N-terminated rock-salt TaN(111) / bcc Mo(110) junction, bottom-up sequence, lattice matching 5:6 (surface cells), largest strain 0.7%, in-plane rotation of close-packed rows 19° per successive crystal
functional: PBEsol+SOC + Landauer transport
remark: the same calculation in r2SCAN missed its lab check on sharp joins of pure metals; an idealized interface; a form of nearly equal energy has another resistance; a layer is distorted or partly rebuilt
area-normalized resistance: 2.16 fΩ m²
Landauer conductance per unit cross-sectional area: 0.3452 ×10¹⁵ S/m²